DFT results

Q: What does hybrid DFT (HSE06) give for F$_{2}$Fe$_{2}$OSe$_{2}$Sr$_{2}$(100) surface (I4/mmm) (4.0 Å film)?
A: The magnetization M is 0.89 μ_B/atom.

Q: What does DFT (PBEsol) give for a neutral Cu interstitial in SrCu2Al3 (Cmcm) (24-atom cell)?
A: The average DOS within approximately ±0.4 eV of the Fermi level is 0.237 states/eV per atom.